DFT results

When the band of the Si-O stretch of OH bonded to Si (mixed with the motion of the slab's own bonds; bend of OH bonded to Si; the higher in wavenumber of 2 such; 6 modes per cell) at the reacting site after the step Hf-O-H* + ZrCl4 → Hf-O-ZrCl3* + HCl (earlier: HfCl4 binds at O-H and loses Cl as HCl, then H2O replaces the grafted group's Cl with OH, releasing HCl (three times)) on OH-terminated α-cristobalite SiO₂(101) with 4.9 single Si-OH groups per nm² (slab model with a cell area of 1.6 nm²) is calculated with rev-vdW-DF2 (remark: such values missed their lab check in r2SCAN+rVV10; the product may have lower forms), the harmonic wavenumber (intensity-weighted mean) is 951 cm-1.